crystal & case & functional & mixing energy relative to isostructural MgZnBr4 and MgZnCl4 sheets [meV/atom] \\
\hline
Mg2Zn2Br7Cl & sheet & PBEsol & 4.569 \\